Pd₅Sn (space group C2/m, no. 12), In substitutional on Pd (site 3 of 3), 1-in-30 replacement
functional: SOGGA
DOS near EF (about ±0.4 eV): 0.660 states/eV per atom

Zr₂Pd₂AlSb(110) surface (space group I4̄2d, no. 122), thickness t = 8.8 Å
functional: HSE06
remark: doubtful
workfunction: 3.9 eV